MgO (space group Fm-3m), wavelength: 355, thickness: 2000, diameter: 80, bias: 5, gap: G0W0, bands: semilocal by a photodiode's simulation (drift-diffusion, with G0W0's gap and AMSET on r2SCAN's bands) → quantum efficiency at 355 nm 0.00 %, bandwidth-efficiency product 0.00 GHz
Ba3Lu4O9 (space group R3), wavelength: 355, thickness: 2000, diameter: 50, bias: 3, gap: HSE06, bands: hse06 by a photodiode's simulation (drift-diffusion, with HSE06's gap and carriers and r2SCAN's spectrum) → quantum efficiency at 355 nm 0.00 %, bandwidth-efficiency product 0.00 GHz
Mg3ZnS4 (space group Pmn21), wavelength: 355, thickness: 2000, diameter: 50, bias: 3, gap: HSE06, bands: semilocal by a photodiode's simulation (drift-diffusion, with HSE06's gap and AMSET on r2SCAN's bands) → quantum efficiency at 355 nm 0.00 %, bandwidth-efficiency product 0.00 GHz
orthorhombic MgGeN2 (space group Pna21), wavelength: 355, thickness: 2000, diameter: 50, bias: 3, gap: HSE06, bands: hse06 by a photodiode's simulation (drift-diffusion, with HSE06's gap and carriers and r2SCAN's spectrum) → quantum efficiency at 355 nm 0.00 %, bandwidth-efficiency product 0.00 GHz